amorphous In-Ga-Zn oxide (In:Ga:Zn = 2:1:1), nearest metal to an H on metal at interstitial H (charge -1) | HSE06 ΔSCF on r2SCAN geometries (remark: not checked against measurements; a learned potential made the glass; some sites aren't minima in HSE06; some sites include a lasting rearrangement of the glass; most sites probably have a lower form) | 1-standard-deviation spread of the In 3d XPS chemical shift over the 14 sites at which that atom is indium 0.24 eV